[DD-RSH-CAM] Th2S3-type Ti2O3 (Pnma): calculated DD-RSH-CAM direct–fundamental gap difference Eg,dir − Eg = 0.13 eV
[DD-RSH-CAM with spin-orbit coupling] Ag2HgGeS4 (Pc): calculated DD-RSH-CAM direct–fundamental gap difference Eg,dir − Eg = 0.00 eV